Calculated properties

optB88-vdW//rev-vdW-DF2 predicts that the cleavage of CH3CH2I* into C2H5* and I* on the (0001) face of ruthenium predosed with 1.9 chd per square nanometre (1.59 nm² cell, chd: 1,3-cyclohexadiene) (remark: the same calculation in rev-vdW-DF2 missed its lab check on clean surfaces' barriers; any barrier to entering the layer is left out; further bonds break past the saddle) has an energy of the transition state relative to the gas-phase reactant of -1.17 eV.